Computed values

compound & symmetry & case & theory & mass-weighted displacement ΔQ between charge states +1 and 0 [amu^½ Å] & maximum atomic displacement between charge states +1 and 0 [Å] \\
\hline
monoclinic HfO2 & P21/c & F on O's site, on the O site with 3 Hf neighbours at a mean 2.08 Å, net spin 0 μB at charge +1 and 1 μB at charge 0 & DFT-HSE06 & 2.29 & 0.19 \\